Task: estimate the r²SCAN+rVV10 result for a (0001)-oriented rhombohedral Na2CoIrS4 surface [R-3m] (spin polarization neglected).
Answer: surface energy 0.83 J/m2

Task: estimate the DFT (r2SCAN) result for a (001)-oriented tetragonal KIr2Si2 surface [I4/mmm] (alternative termination).
Answer: surface energy 0.58 J/m2

Q: What does r²SCAN+rVV10 give for the (0001) face of rhombohedral CdCl2 (cadmium(II) chloride) [R-3m]?
A: The surface energy is 0.10 J/m2.

Q: What does DFT (r2SCAN) give for a (111)-oriented cubic CaLaNi4 surface [F-43m] (spin polarization neglected)?
A: The surface energy is 1.15 J/m2.

Q: What does DFT (PBE) give for the (0001) face of trigonal TiS2 (titanium(IV) sulfide) [P-3m1]?
A: The surface energy is 0.01 J/m2.

Q: What does DFT (PBE) give for a (101)-oriented tetragonal La2Si surface [I4/mcm]?
A: The surface energy is 0.69 J/m2.

Task: estimate the r²SCAN+rVV10 result for the (110) surface of Ba2ZnN2 [I4/mmm].
Answer: surface energy 0.55 J/m2

Task: estimate the DFT (PBE) result for a (100)-oriented cubic NbTc surface [Pm-3m].
Answer: surface energy 2.86 J/m2

Task: estimate the DFT (r2SCAN) result for a (0001)-oriented hexagonal WB2P4 surface [P6_3mc] (remark: may be polar).
Answer: surface energy 1.87 J/m2

Task: estimate the DFT (PBE) result for a (011)-oriented orthorhombic CrIr surface [Pmma] (spin polarization neglected).
Answer: surface energy 2.78 J/m2

Q: What does DFT (r2SCAN) give for a (010)-oriented monoclinic Nb3Os2CuSn3 surface [Cc]?
A: The surface energy is 1.96 J/m2.

Task: estimate the DFT (r2SCAN) result for a (213)-oriented tetragonal LiSr2CuO4 surface [I4/mmm] (remark: may be polar).
Answer: surface energy 0.99 J/m2

Task: estimate the r²SCAN+rVV10 result for a (0001)-oriented hexagonal BaLaAu surface [P6_3/mmc] (remark: perhaps lowered by a distortion).
Answer: surface energy 0.45 J/m2

Task: estimate the r²SCAN+rVV10 result for the (0001) surface of LiAsF6 [R-3].
Answer: surface energy 0.37 J/m2

Q: What does DFT (r2SCAN) give for a (001)-oriented tetragonal YNi2Si2 surface [I4/mmm] (spin polarization neglected)?
A: The surface energy is 1.88 J/m2.

Task: estimate the r²SCAN+rVV10 result for a (0001)-oriented hexagonal Cs3C8 surface [P-6m2].
Answer: surface energy 0.12 J/m2

Q: What does r²SCAN+rVV10 give for the (11-26) surface of Ba3PdO [R-3c]?
A: The surface energy is 0.53 J/m2.

Task: estimate the DFT (PBE) result for a (111)-oriented orthorhombic Lu3In5 surface [Cmcm].
Answer: surface energy 0.77 J/m2

Q: What does DFT (r2SCAN) give for the (110) surface of SrGa4 [I4/mmm]?
A: The surface energy is 0.79 J/m2.

Task: estimate the DFT (r2SCAN) result for a (210)-oriented orthorhombic OsPtSi surface [Pnma].
Answer: surface energy 2.11 J/m2

Q: What does DFT (r2SCAN) give for a (100)-oriented tetragonal La2ON surface [I4_1/amd]?
A: The surface energy is 0.80 J/m2.

Q: What does DFT (PBE) give for a (111)-oriented cubic Li2PtSn surface [F-43m]?
A: The surface energy is 0.73 J/m2.

Q: What does DFT (r2SCAN) give for the (0001) surface of Li2AcRh3 [P6/mmm] (another cut)?
A: The surface energy is 1.58 J/m2.

Task: estimate the DFT (PBE) result for a (001)-oriented tetragonal ReGa surface [P4/nmm].
Answer: surface energy 1.24 J/m2

Task: estimate the DFT (PBE) result for a (20-21)-oriented hexagonal AcSi2 surface [P6/mmm].
Answer: surface energy 0.75 J/m2

Task: estimate the r²SCAN+D4 result for the (0001) surface of CdI2-type GeI2 [P-3m1].
Answer: surface energy 0.08 J/m2

Task: estimate the DFT (r2SCAN) result for the (100) surface of ScAu [Pm-3m].
Answer: surface energy 1.59 J/m2

Task: estimate the DFT (r2SCAN) result for the (01-13) surface of Ca3Al2Si6 [P-3m1].
Answer: surface energy 0.63 J/m2

Q: What does DFT (r2SCAN) give for the (001) surface of Sc4HgSi4 [Pmmn]?
A: The surface energy is 0.62 J/m2.

Q: What does DFT (PBE) give for a (110)-oriented cubic AcRh surface [Pm-3m]?
A: The surface energy is 0.64 J/m2.

Q: What does DFT (r2SCAN) give for a (301)-oriented cubic PrFe4P12 surface [Im-3] (spin polarization neglected)?
A: The surface energy is 1.60 J/m2.

Q: What does DFT (PBE) give for the (11-21) face of hexagonal YbB2 (ytterbium diboride) [P6/mmm]?
A: The surface energy is 1.76 J/m2.